First-principles data

HSE06 predicts that La4PtO5 [P-3m1] has a theoretical direct gap Eg^dir of 2.27 eV. r2SCAN+rVV10 gives PbSnCl4 [P2/m] (remark: without LO-TO splitting) a highest Γ-point phonon frequency of 191 1/cm. r²SCAN predicts that SmOs3B2 [P6/mmm] has a density of 15.21 g/cm^3, a decomposition energy (negative if stable) of 100 meV/atom and a density of states at the Fermi level of 0.45 per eV per atom. PBEsol, quasi-harmonic to first order gives PaNi2 [Fd-3m] a mean linear thermal expansivity at 300 K calculated with the PBEsol functional of 12.9 10⁻⁶/K, an average linear thermal expansion coefficient from 300 to 1000 K calculated with PBEsol of 13.6 10⁻⁶/K, a GGA-PBEsol mean Grüneisen coefficient at 300 K of 2.40 and an αV BT (300 K, PBEsol) of 6.85 MPa/K.